Calculations on an O atom (bonded to 1 In and 3 Zn; 2.70 Å from the defect) at an O vacancy (charge 0; the missing O was bonded to 2 In and 2 Zn; nearest metals Zn at 1.6 Å, In at 2.0 Å, Zn at 2.2 Å, In at 2.6 Å and Zn at 2.7 Å) in amorphous indium-zinc oxide (1:3 In:Zn) with r²SCAN (remark: such values missed their lab check; a learned potential made the glass; it may ionize in a larger cell) yield a ¹⁷O C_Q of 1.94 MHz and an EFG tensor asymmetry of 0.79.